DFT results

We ran DFT (PBEsol) on orthorhombic SnBaS<sub>3</sub> in Cmcm and found that its lowest ω<sub>opt</sub>(Γ) (< 0 if imaginary) is 11.68 cm^-1.